First-principles data

When the reaction O-H* + AlMe2(OiPr) → O-AlMe2* + iPrOH (AlMe2(OiPr) = isopropoxodimethylaluminium) on model native oxide of Cu: Cu2O(100), bridging OH coverage 5.6 per nm² (slab cell with a surface area of 1.43 nm²) is calculated with r2SCAN+rVV10, the H–O separation at the saddle point for the bond that forms is 1.27 Å, the Al–O separation at the saddle point for the bond that forms is 1.88 Å, the O–H separation at the saddle point for the bond that breaks is 1.19 Å, the Al–O separation at the saddle point for the bond that breaks is 1.85 Å, the lower bound on the imaginary frequency along the reaction coordinate at the transition state is 1002 cm^-1 and the ZPE correction to the transition-state energy, relative to the separated reactants is -0.06 eV.

When the reaction OH* + aniline → NHPh* + H2O (surface group's replacement) on hydroxylated α-Al2O3(0001), with 15.3 bridging OH per nm² (1.37 nm² cell) is calculated with r2SCAN+rVV10, the TS distance between the H and O atoms that become bonded is 1.17 Å, the TS distance between the Al and N atoms that become bonded is 1.96 Å, the R(N-H) in the transition-state geometry, bond broken is 1.39 Å, the TS bond length of the shorter of the two Al–O bonds that are cleaved is 1.79 Å, the TS bond length of the longer of the two Al–O bonds that are cleaved is 3.20 Å and the lower-bound estimate of the transition structure's imaginary frequency is 1135 cm^-1.

We ran r2SCAN+rVV10 on the reaction C4H9O2* + H* → C4H10O2 at a full inhibitor layer of butanal (bound by butanal + H* → C4H9O*; 3.0 per nm²) on hydroxylated monoclinic ZrO2(-111), with 4.5 bridging OH per nm² (1.33 nm² cell) (remark: the reference surface relaxed to a lower form) and found that its H–O separation at the saddle point for the bond that forms is 1.18 Å, its O–H separation at the saddle point for the bond that breaks is 1.36 Å, its shorter of the two scissile oxygen–zirconium bond distances at the transition state is 2.43 Å, its oxygen–zirconium distance in the transition state for the longer of the two such bonds broken in the reaction is 2.46 Å, its lower bound on the imaginary frequency along the reaction coordinate at the transition state is 1019 cm^-1 and its ΔZPE‡ is -0.09 eV.

We ran r2SCAN+rVV10 on the reaction O-H* + Hf(OiPr)4 → O-Hf(OiPr)3* + iPrOH (first ligand exchange) on hydroxylated monoclinic HfO2(-111) with 2.3 terminal and 2.3 bridging OH/nm² (lateral cell area of 1.31 nm²) and found that its TS distance between the H and O atoms that become bonded is 1.12 Å, its TS distance between the Hf and O atoms that become bonded is 2.19 Å, its R(O-H) in the transition-state geometry, bond broken is 1.32 Å, its R(Hf-O) in the transition-state geometry, bond broken is 2.14 Å and its lower-bound estimate of the transition structure's imaginary frequency is 553 cm^-1.

We ran r2SCAN+rVV10 on the reaction OH* + BuSH → SBu* + H2O (BuSH = butanethiol) on wurtzite-type CoO(0001) surface with a bridging OH coverage of 5.7 nm⁻² (model of the native oxide of Co) (slab cell with a surface area of 1.40 nm²) and found that its H–O separation at the saddle point for the bond that forms is 1.88 Å, its Co–S separation at the saddle point for the bond that forms is 2.35 Å, its S–H separation at the saddle point for the bond that breaks is 1.37 Å, its shorter of the two scissile cobalt–oxygen bond distances at the transition state is 1.92 Å, its cobalt–oxygen distance in the transition state for the longer of the two such bonds broken in the reaction is 3.54 Å and its lower bound on the imaginary frequency along the reaction coordinate at the transition state is 100 cm^-1.

We ran r2SCAN+rVV10 on the reaction aniline → NHPh* + H* (by N-H scission) on wurtzite-phase ZnO(0001) hydroxylated to a coverage of 5.6 bridge-bonded OH per nm² (slab cell with a surface area of 1.08 nm²) (remark: the polar slab has an unscreened field) and found that its H–O separation at the saddle point for the bond that forms is 1.20 Å, its N–Zn separation at the saddle point for the bond that forms is 2.09 Å, its N–H separation at the saddle point for the bond that breaks is 1.30 Å and its lower bound on the imaginary frequency along the reaction coordinate at the transition state is 619 cm^-1.

We ran r2SCAN+rVV10 on the reaction C4H10O3P* + H2 → BuPO3H2 + H* at a full inhibitor layer of butylphosphonic acid (bound by BuPO3H2 → PC4H10O3* + ½ H2; 5.4 per nm²) on W(110) (clean surface) (slab cell with a surface area of 1.48 nm²) and found that its H–O separation at the saddle point for the bond that forms is 1.05 Å, its transition-state distance of the cleaved H-H bond is 1.41 Å, its shorter of the two scissile oxygen–tungsten bond distances at the transition state is 2.17 Å, its oxygen–tungsten distance in the transition state for the longer of the two such bonds broken in the reaction is 2.45 Å, its lower bound on the imaginary frequency along the reaction coordinate at the transition state is 180 cm^-1 and its ZPE correction to the transition-state energy, relative to the separated reactants is 0.11 eV.

We ran r2SCAN+rVV10 on the reaction N-H* + Hf(OtBu)4 → N-Hf(OtBu)3* + tBuOH (Hf(OtBu)4 = tetrakis(tert-butoxo)hafnium) on AlN(0001), with NH2 on three in four of the top Al atoms and NH3 on the rest (1.00 nm² cell) (remark: crowded by its periodic images; the polar slab has an unscreened field) and found that its H–O separation at the saddle point for the bond that forms is 1.14 Å, its Hf–N separation at the saddle point for the bond that forms is 2.28 Å, its N–H separation at the saddle point for the bond that breaks is 1.37 Å, its Hf–O separation at the saddle point for the bond that breaks is 2.26 Å, its lower bound on the imaginary frequency along the reaction coordinate at the transition state is 164 cm^-1 and its ZPE correction to the transition-state energy, relative to the separated reactants is 0.04 eV.

When the reaction CH3O3S* + H2O → MeSO3H + OH* at a full inhibitor layer of methanesulfonic acid (bound by MeSO3H + OH* → CH3SO3* + H2O; 3.4 per nm²) on amorphous SiO2 with 4.1 OH per 100 Å² of surface (slab cell with a surface area of 1.45 nm²) is calculated with r2SCAN+rVV10 (remark: one patch of a glass that a learned potential made; the slab has a lower form), the H–O separation at the saddle point for the bond that forms is 1.11 Å, the O–Si separation at the saddle point for the bond that forms is 1.75 Å, the O–H separation at the saddle point for the bond that breaks is 1.31 Å, the O–Si separation at the saddle point for the bond that breaks is 1.92 Å, the lower bound on the imaginary frequency along the reaction coordinate at the transition state is 143 cm^-1 and the ZPE correction to the transition-state energy, relative to the separated reactants is 0.05 eV.

We ran r2SCAN+rVV10 on the reaction O-H* + RuO4 → O-RuO3(OH)* on amorphous Si2N2O slab bearing NH2 (1.7 nm⁻²), OH (3.4 nm⁻²) and NH (3.4 nm⁻²) (slab cell with a surface area of 1.18 nm²) (remark: one patch of a glass that a learned potential made; the slab has a lower form) and found that its H–O separation at the saddle point for the bond that forms is 1.13 Å, its Ru–O separation at the saddle point for the bond that forms is 2.25 Å, its O–H separation at the saddle point for the bond that breaks is 1.30 Å, its lower bound on the imaginary frequency along the reaction coordinate at the transition state is 978 cm^-1 and its ZPE correction to the transition-state energy, relative to the separated reactants is -0.09 eV.

We ran r2SCAN+rVV10 on the reaction C4H12NOSi* + H* → C4H13NOSi at a full inhibitor layer of bis(dimethylamino)dimethylsilane (bound by SiMe2(NMe2)2 + H* → SiC4H12N* + C2H7N; 3.1 per nm²) on amorphous Ta2O5 with 4.7 OH per nm² (1.27 nm² cell) (remark: one patch of a glass that a learned potential made; the slab has a lower form) and found that its H–O separation at the saddle point for the bond that forms is 1.12 Å, its O–H separation at the saddle point for the bond that breaks is 1.35 Å, its O–Ta separation at the saddle point for the bond that breaks is 2.11 Å, its lower bound on the imaginary frequency along the reaction coordinate at the transition state is 214 cm^-1 and its ΔZPE‡ is -0.10 eV.